OH-terminated m-HfO₂(1̄11) (terminal OH: 2.3 nm⁻², bridging OH: 2.3 nm⁻²), C atom (bonded to 3 H and O) of intact adsorbed Hf(MeCp)2Me(OMe), coverage = 0.76/nm2 by HSE06 ΔSCF on r²SCAN+rVV10 geometries (remark: not checked against measurements) => core-level C 1s binding-energy shift (relative to C bonded to 3 H and O in gaseous Hf(MeCp)2Me(OMe)) -0.53 eV
α-quartz silicon dioxide in P3₂21, Feᵢ, charge +1, spin 3/2, about C2 symmetry, nucleus: O with 2 Si at 1.65 Å and 1 Fe at 2.11 Å, 2.11 Å from the atom with the most spin, mean of 2 alike by HSE06 => p-projected spin magnetization within the atom's PAW sphere 0.013 electrons
InGaZnO₄ (amorphous, low density, 5.53 g/cm³), Zn atom (with a share of the trapped electrons; neighbours O at 1.95 Å; H at 1.67 Å; nearest metal In at 2.56 Å; 1.22 Å from the defect) at an O vacancy holding one H (charge -1; as H on metal; the missing O was bonded to 1 In and 2 Zn; nearest metals Zn at 1.2 Å, In at 1.9 Å, Zn at 2.1 Å, Ga at 3.1 Å and Zn at 3.7 Å) by LAK on r²SCAN geometries (remark: such values missed their lab check; a learned potential made the glass; metals trap two of the electrons, and in HSE06 such forms are almost never as stable as charge +1; includes a lasting rearrangement of the glass) => ⁶⁷Zn NQCC (C_Q) 41.9 MHz, quadrupolar asymmetry parameter η_Q 0.10
WCl₆ on an otherwise clean Mo(110) surface, undissociated, 0.89 molecules/nm² by r²SCAN+rVV10 (remark: at best metastable, as a reacted form is lower in r2SCAN+rVV10) => deformation energy of the substrate 0.13 eV, distortion energy of the adsorbate, E_dist,ads 1.52 eV, E_int between the deformed adsorbate and surface -5.92 eV, E_c^nl contribution to E_ads -0.70 eV
the reaction CH* + O* → OH* + C* on Ru(10-15) by harmonic transition-state theory on r²SCAN+rVV10//rev-vdW-DF2 (remark: the same calculation in rev-vdW-DF2 missed its lab check on barriers) => log10(k_f/s⁻¹) at 200 °C, per site at unit coverages 0.8, log10(k_f/s⁻¹) at 300 °C, per site at unit coverages 2.9, log10(k_f/s⁻¹) at 400 °C, per site at unit coverages 4.4, 300 °C reverse rate constant per site at unit coverages, log10(k/s⁻¹) 5.8
adsorbate-free Ir(111), Si atom (in C2H6Si; bonded to 2 C, and to 2 Ir of the surface) of the adsorbed product of the step SiMe3* → SiMe2* + Me* (earlier: SiMe3(NMe2) dissociates at its bond to NMe2), coverage = 0.98/nm2 by RPBE ΔSCF on r²SCAN+rVV10 geometries (remark: its lab check passed, but had no case like this; the product may have lower forms) => binding energy of the Si 2p3/2 photoemission line (zero at the Fermi level, calibrated using one measured line) 99.22 eV
elemental silicon, Alᵢ, charge +2, spin 1/2, about Td symmetry, nucleus: Si with 4 Si at 2.36 to 2.43 Å and 1 Al at 2.48 Å, 2.48 Å from the atom with the most spin, mean of 4 alike by HSE06 (remark: the isotropic part lacks core polarization) => ²⁹Si Fermi contact term -57.5 MHz, b(²⁹Si) (A∥ = a + 2b) 0.73 MHz
a-Al₂O₃ slab with 7.2 surface OH per nm², reaction O-[C3H9Si]* + MoOF4 → O-MoOF3* + [C3H9Si]F at a full inhibitor layer of (dimethylamino)trimethylsilane (bound by SiMe3(NMe2) + H* → SiC3H9* + C2H7N; 2.7 per nm²), less one molecule per cell,, in-plane cell area 1.11 nm² by r²SCAN+rVV10 (remark: an unconfirmed saddle; one patch of a glass that a learned potential made; the slab has a lower form) => length of the reacting Si–F bond in the transition-state structure 1.88 Å, length of the reacting Mo–O bond in the transition-state structure 1.93 Å, length of the reacting Si–O bond in the transition-state structure 2.00 Å, length of the reacting Mo–F bond in the transition-state structure 2.12 Å